Calculated properties

When Zn2STe (I-42d) is calculated with Stillinger-Weber (force field), the bulk modulus is 91 GPa.
When rhombohedral Al4NiCo2Ir (R-3m, #166) is calculated with MACE-MPA-0 (machine-learned potential), the volume is 12 Å³/atom.
When hexagonal ordered Si0.5Sn0.5 (P6_3mc, #186) is calculated with GW (G₀W₀@PBE), the calculated smallest direct gap is 0.556 eV.
When orthorhombic ordered Sn0.25Ge0.5Si0.25O2 (Cmmm, #65) (uniaxially strained by -0.8% along [010]) is calculated with MACE-MPA-0 (machine-learned potential), the energy relative to the unstrained cell is 0.816 meV/atom and the uniaxial stress, positive in tension is -3.276 GPa.